DFT results

the first transition state in the aqueous cleavage of the Ti-N bond of Ti(OOH)(OH)2-NHTi(OH)3 (a cluster model of titanium nitride in peroxide) by F⁻, 3 further explicit waters, etchant at 1 mol/L, a path on which the metal first binds the new group; at this point: Ti-F forms by ωB97M-V/SMD//B3LYP-D4 => WBI of the Ti–N bond to the leaving group 0.40, IAO charge on the central Ti atom 1.36 e, intrinsic atomic orbital (IAO) charge of the departing nitrogen -0.97 e, Wiberg bond index (WBI) for the incipient Ti–F bond 0.07
second intermediate in the aqueous cleavage of the Ti-N bond of Ti(OH)3-NH2 (a cluster model of the oxidised surface of a nitride of Ti) by H3PO4, 3 further explicit waters, etchant at 1 mol/L, a path on which the metal first binds the new group; at this point: with the bond whole and a new group other than water on the metal by ωB97M-V/SMD//B3LYP-D4 => WBI of the Ti–N bond to the leaving group 0.42, IAO charge on the central Ti atom 1.46 e, intrinsic atomic orbital (IAO) charge of the departing nitrogen -0.77 e
first intermediate in the aqueous cleavage of the Ti-N bond of Ti(OOH)(OH)2-NHTi(OH)3 (a cluster model of titanium nitride in peroxide) by H3PO4, 3 further explicit waters, etchant at 1 mol/L, a path on which the metal first binds the new group; at this point: with the bond whole and a new group other than water on the metal by ωB97M-V/SMD//B3LYP-D4 => WBI of the Ti–N bond to the leaving group 0.42, IAO charge on the central Ti atom 1.38 e, intrinsic atomic orbital (IAO) charge of the departing nitrogen -0.93 e
second transition state in the aqueous cleavage of the Ti-N bond of Ti(OH)3-NHTi(OH)3 (a cluster model of the oxidised surface of a nitride of Ti) by NH2OH (by its O), 3 further explicit waters, etchant at 1 mol/L, a path on which the metal first binds the new group; at this point: H transfer by ωB97M-V/SMD//B3LYP-D4 => WBI of the Ti–N bond to the leaving group 0.43, IAO charge on the central Ti atom 1.38 e, intrinsic atomic orbital (IAO) charge of the departing nitrogen -0.95 e